First-principles data

hydroxylated (001) surface of anatase TiO₂ with 4.7 terminal OH groups per nm², Ti atom (in Cl2HOTi; bonded to O and 2 Cl, and to 2 O of the surface) of the adsorbed product of the step O-TiCl3* + H2O → O-TiCl2(OH)* + HCl (earlier: TiCl4 binds at O-H and loses Cl as HCl), θ = 0.78 nm⁻²
functional: r²SCAN ΔSCF on r²SCAN+rVV10 geometries
remark: its lab check passed, but had no case like this; the real surface's full reconstruction is left out; the product may have lower forms; less sure, as electrons probably drifted into a level that the hole pulls down; less sure for a transition metal in a compound
EB(Ti 2p3/2) − EB(substrate Ti 2p3/2): -0.01 eV
ΔBE_final(Ti 2p3/2) vs. substrate peak: 0.37 eV

gas-phase reaction SiMe(NMe2)3 → Si(NMe2)3 + Me
functional: a collision-limit estimate on ωB97M-V//PBE0-D3(BJ)
remark: not checked against measurements
log10 of an upper bound on the high-pressure rate constant in s⁻¹ at 200 °C: -24.6
log10 of an upper bound on the high-pressure rate constant in s⁻¹ at 300 °C: -17.0
log10 of an upper bound on the high-pressure rate constant in s⁻¹ at 400 °C: -11.6

the gas-phase dissociative ionization e⁻ + Ge(OH)(OiPr) → Ge(OiPr) + OH⁺ + 2 e⁻
functional: CCSD(T)//ωB97X-D3(BJ)
remark: not checked against measurements
thermochemical onset at 0 K: 17.48 eV

a single Mo adatom on Ta(110) under 3% of biaxial tension
functional: r²SCAN+rVV10
remark: the program warned about an electronic state
adatom–Ta bond length (shortest) at the most stable site: 2.49 Å
height h at the preferred adsorption site, above the top atom of the clean surface: 1.42 Å
Bader charge in the most favourable adsorption site: -0.65 e
adatom local spin magnetic moment, magnitude, by Hirshfeld analysis at the energetically most favourable site: 0.01 Bohr magnetons